Crystal, Case, Functional, Remark, Shift of the onset of the O K-edge absorption (relative to the same atom without the defect) [eV], Shift of the centroid of the O K-edge absorption (relative to the same atom without the defect) [eV]
amorphous InGaZnO_x (In/Ga/Zn molar ratio 3/1/2), "O atom (neighbours Ga at 1.85 Å (which has 4 O), Zn at 2.00 Å (3 O), In at 2.05 Å (5 O), Zn at 2.42 Å (6 O); 2.78 Å from the defect) at an O vacancy (charge 0; the missing O was bonded to 1 In and 2 Zn; nearest metals Zn at 1.7 Å, Zn at 1.8 Å, In at 1.8 Å, In at 3.2 Å and Ga at 3.5 Å)", LAK with a full core hole on r2SCAN geometries, such values missed their lab check; a learned potential made the glass, -0.14, -0.13